We ran r²SCAN on HfMo2Mn [#129] and found that its formation energy from the elements is -0.08 eV per atom.

We ran r²SCANh on Rb3Au3Bi2 [R-3m] and found that its formation energy from the elements is -0.46 eV per atom.